r2SCAN meta-GGA predicts that YZr2RhPt2Zn3 (Amm2) has a resistivity times mean free path along worst axis of 17.2 ×10⁻¹⁶ Ω m².